Calculated properties

[r2SCAN on HSE06 geometries] GaN (gallium nitride), Mn–Cd complex (Mn_Ga–Cd_Ga), charge -1, spin 2, about Cs symmetry, nucleus: Ga with 4 N at 1.95 Å, 3.18 Å from the atom with the most spin, mean of 2 alike (remark: the sign means little, as η is near 1): nuclear quadrupole coupling constant (NQCC) of gallium-69 = -1.66 MHz
[r2SCAN+rVV10//rev-vdW-DF2] MoCp2Cl2 adsorbed on Mo(110) precovered with 3.4 C2H5 per nm², 1.75 nm² cell (remark: the same calculation in rev-vdW-DF2 missed its lab check on clean surfaces; an adsorbed state may be short-lived; it may split as it lands): adsorption energy E_ads (negative = bound) = -2.76 eV, adsorption energy difference from the bare surface (positive if weaker) = 0.84 eV
[r2SCAN molecular dynamics] clean W(100) surface, one impact of a neutral 25 eV He atom, incident along the normal, on a line that passes 1.45 Å from W at the top and 1.35 Å from W 1.5 Å below the top, slab at 0 K, depths below the host's highest atom, negative above it (remark: one trajectory, not a mean): distance from the impinging particle to its closest neighbor after 409.5 fs of simulation time = 1.80 angstrom
[HSE06 on r2SCAN geometries] amorphous Ga-Zn-O with Ga:Zn = 5:1, O atom (bonded to 3 Ga; 3.71 Å from the defect) at interstitial H (charge +1; as a hydroxyl; nearest metals Ga at 2.3 Å, Ga at 2.4 Å, Ga at 2.6 Å, Zn at 2.6 Å and Ga at 3.1 Å) (remark: such values missed their lab check; a learned potential made the glass): C_Q(¹⁷O) = 5.56 MHz
[rev-vdW-DF2] a parallel bilayer of CdI2-type ZnI2 sliding from AbC AbC to AbC BcA stacking, sites lettered from the bottom, anions in capitals (remark: not checked against measurements; sensitive to the choice of valence shells): interlayer binding energy for AbC AbC stacking = 14.05 meV/Å², sliding barrier out of AbC AbC stacking = 17.77 meV per unit cell, area-normalised sliding barrier from the AbC AbC stacking = 1.257 meV/Å², barrier to interlayer sliding from the AbC BcA stacking order = 11.89 meV per unit cell, max. interlayer shear stress τ_max leaving AbC AbC stacking order = 242 MPa
[RPBE] interstitial diffusion of F along the (131) twin boundary of the C54 phase of TiSi2, with a the shortest axis and c the longest (remark: not checked against measurements): Em along [10-1] = 0.93 eV, migration energy in the plane, orthogonal to [10-1] = 1.13 eV
[RPBE] one adsorbed Ti atom on a (111)-oriented Au substrate compressed by 3% along both in-plane directions (remark: the same calculation in r2SCAN+rVV10 missed its lab check on metal adatoms; a lower site may have been missed; the adatom is metastable, as it's lower once it enters or rearranges the surface): E_ads (vs. isolated atom, negative = bound) = -3.459 eV
[r2SCAN+rVV10//rev-vdW-DF2] CHOH adsorbed on Ir(211) precovered with 1.6 (Cp) per nm², 1.82 nm² cell (remark: the same calculation in rev-vdW-DF2 missed its lab check on clean surfaces): formation energy referenced to gas-phase CH4, H2O and H2 = 0.46 eV